First-principles data

Calculations on Hf2RuAu (Fm-3m) (on the lattice of Hf2RuCu) with LDA yield a density of electronic states g(E) within roughly 0.2 eV on either side of the Fermi level of 0.696 states/eV per atom and a ⟨v_F⟩ of 5.467 10⁵ m/s. Calculations on orthorhombic CoSi (Immm, orthorhombic) with r2SCAN+rVV10 yield a density of electronic states g(E) within roughly 0.2 eV on either side of the Fermi level of 0.519 states/eV per atom and a ⟨v_F⟩ of 3.054 10⁵ m/s.